Calculated properties

formula  system  functional  remark  energy relative to the main interface site (as an interstitial, in the interior of GaAs) [eV]  energy relative to the main interface site (as an interstitial, in the interface) [eV]  energy relative to the main interface site (as an interstitial, in the interior of Pd) [eV]
H interstitial at the Pd(001)/GaAs(001) interface  sheet concentration of 1.56×10¹⁴ atoms/cm²  r2SCAN  an idealized interface; this method failed its lab check on Si and Ge  2.17  0.00  0.18